First-principles data

monoclinic caesium triborate (CsB<sub>3</sub>O<sub>5</sub>) (#9) | r2SCAN meta-GGA | largest longitudinal piezoelectric stress coefficient 0.44 C/m² | largest longitudinal piezoelectric strain coefficient 25.3 pC/N | largest longitudinal piezoelectric voltage coefficient 323.7 mV m/N | largest piezoelectric shear coefficient 26.8 pC/N | hydrostatic piezoelectric coefficient 22.5 pC/N | largest coupling of a longitudinal thickness vibration 11.6 %